{"compound": "VTi3O8", "space_group": "Immm, No. 71", "method": "PBEsol+DMFT", "largest lasting moment of a d shell in the paramagnet [μB]": 0.973, "largest instantaneous moment of a d shell [μB]": 1.542}
{"compound": "Rb2OsF2Br4", "space_group": "C2/m", "method": "MS-PBEl", "largest spin moment on one atom [μB]": 1.610}
{"compound": "Cu3Ag", "space_group": "P4/mmm, No. 123", "system": "neutral Ag vacancy, 32-atom cell, Cu-rich", "method": "LDA", "remark": "doubtful: it includes the strain energy of another functional's geometry", "formation energy [eV]": 2.00}
{"compound": "AlCsC2O6", "space_group": "R-3, No. 148", "method": "mBJ", "calculated widest gap near the Fermi level [eV]": 6.910, "calculated gap between filled and empty levels [eV]": 6.910}